Calculated properties

Formula	Space group	Method	Remark	Local spin moment on Sm [μ_B]	experiment
alpha-Sm	R-3m	PBE0	4f moments left out	0.31	ordered moment = 0.1 μB (rhombohedral, for Sm)